First-principles data

O interstitial defect in amorphous InGaZnO4, cooling rate = 3 K/ps, at a site where it rests at charge 0 as a peroxide ion, with O bonded to Ga at 1.89 Å, Zn at 2.01 Å, Ga at 2.27 Å, and O bonded to Ga at 1.96 Å, Zn at 2.26 Å; HISS (remark: a learned potential made the glass; not checked against measurements, and a related check on crystals missed; a single hole may be bound too weakly; one site in one model); transition level below conduction band (0/-1): 1.66 eV; transition level below conduction band (-1/-2): 1.41 eV; transition level above valence band (0/-1): 1.83 eV; transition level above valence band (-1/-2): 2.09 eV